Calculated properties

1. Pt$_3$Ti$_2$Se$_{10}$ in C2/m, 2D slab, number of layers: 2: r²SCAN+D3(BJ) mean distance to the nearest neighbour 2.512 Å, height between the outermost atoms 8.979 Å, mean spacing of the layers 5.787 Å
2. InPtRh$_2$(100) surface in I4/mmm, thickness t = 6.0 Å: DFT (r2SCAN) mean distance to the nearest neighbour 2.700 Å, distance between the film's outermost nuclei 4.515 Å, shortest distance between two atoms 2.666 Å